* ZrHfFeS<sub>5</sub> (C2/m): r²SCAN+rVV10 E<sub>f</sub> -1.46 eV atom⁻¹
* tetragonal Dy₂PdGeO₆ (P4₂/mnm, No. 136): r²SCAN E<sub>f</sub> -2.36 eV atom⁻¹
* InMg<sub>4</sub>PSe<sub>4</sub> (I4/mmm): r²SCAN+rVV10 E<sub>f</sub> -1.04 eV atom⁻¹
* MoCrYN<sub>4</sub> (P-1): r²SCAN E<sub>f</sub> -0.91 eV atom⁻¹
* K5Ag6TbCu2F32 (C2): HSE06 E<sub>f</sub> -1.85 eV atom⁻¹
* Al<sub>2</sub>InMn (P4/nmm): r²SCAN E<sub>f</sub> -0.06 eV atom⁻¹
* 1T-MnO2 (P-3m1): r²SCAN+U E<sub>f</sub> -1.78 eV atom⁻¹; vs experimental value: MnO2 (β, P42/mnm): formation enthalpy -520 kJ/mol (298.15 K)
* WIn<sub>2</sub>O<sub>7</sub> (P-1): r²SCAN+rVV10 E<sub>f</sub> -1.85 eV atom⁻¹
* Fe<sub>5</sub>ZnO<sub>8</sub> (F-43m): r²SCAN+U E<sub>f</sub> -1.67 eV atom⁻¹
* CaAl2F8 (P21/m): r²SCAN E<sub>f</sub> -3.94 eV atom⁻¹
* Ag<sub>3</sub>Ni<sub>2</sub>LaSb<sub>4</sub> (Pc), without spin polarization: r²SCAN+rVV10 E<sub>f</sub> -0.39 eV atom⁻¹
* SrCoMoN3 (P21): r²SCAN E<sub>f</sub> -0.57 eV atom⁻¹
* BaGeO<sub>2</sub> (P-1): r²SCAN E<sub>f</sub> -2.28 eV atom⁻¹
* Sn<sub>3</sub>AlMn<sub>8</sub>Nb<sub>3</sub>Ta (Pm-3m): r²SCAN E<sub>f</sub> -0.13 eV atom⁻¹
* In3C2F (Pnma): r²SCAN E<sub>f</sub> -0.03 eV atom⁻¹
* CoCd<sub>2</sub>O<sub>4</sub> (Fddd): r²SCAN E<sub>f</sub> -1.08 eV atom⁻¹
* MnTa<sub>2</sub>B<sub>4</sub> (Immm): r²SCAN E<sub>f</sub> -0.58 eV atom⁻¹
* Cs5LuNi4O10 (I-4): r²SCAN E<sub>f</sub> -1.54 eV atom⁻¹
* SrTiO<sub>5</sub>Te (P2<sub>1</sub>/c): r²SCAN E<sub>f</sub> -2.46 eV atom⁻¹
* SnMg<sub>3</sub>P<sub>2</sub>Se<sub>2</sub> (Pmc2<sub>1</sub>): r²SCAN+rVV10 E<sub>f</sub> -0.92 eV atom⁻¹
* IrCa<sub>2</sub>O<sub>4</sub> (Pbam): r²SCAN E<sub>f</sub> -2.26 eV atom⁻¹
* BeZnMgS<sub>3</sub> (Pca2<sub>1</sub>): r²SCAN+rVV10 E<sub>f</sub> -1.26 eV atom⁻¹
* Co2GeO5 (C2/c): r²SCAN+U E<sub>f</sub> -1.43 eV atom⁻¹
* Ga<sub>3</sub>Cr<sub>2</sub>Si (Cmmm): r²SCAN E<sub>f</sub> -0.03 eV atom⁻¹